Calculated properties

Calculations on BaSr8As6 (space group R-3) with PBEsol yield an electron effective mass m* of 0.42 m0. Calculations on Cs3Na3H4F2 (space group #38) with PBEsol yield an electron effective mass m* of 1.09 m0.